1. Hg₂BeTe₃ (Imm2, orthorhombic): r2SCAN, for one domain at 0 K absolute value of the piezoelectric charge constant d33 along the c axis 2.2 pC/N
2. Na₂HgSiO₄ (I4̄2m, tetragonal): r2SCAN, for one domain at 0 K absolute value of the piezoelectric charge constant d33 along the c axis 0.0 pC/N